First-principles data

SnGe2Br6 in #12 / HSE06 hybrid DFT / calculated lowest direct bandgap: 2.670 eV / median energy of optical transitions: 5.802 eV